Simulation summary

When MgNi₃O₆ (space group P1̄) is calculated with r²SCAN, the formation energy is -1.4 eV per atom.

We ran HSE06 on baddeleyite-type tantalum oxide nitride and found that its formation energy is -2.0 eV per atom.

We ran r2SCAN0, of the electrons alone, at long wavelengths on Y₇ScO₁₂ (space group C2/c) and found that its birefringence is 0.002 and its refractive index n is 1.861.

When Hg₄In₅Te (space group C2/m) is calculated with r2SCAN+rVV10, from the optical spectrum, the free-carrier plasma frequency ω_p is 6.25 eV.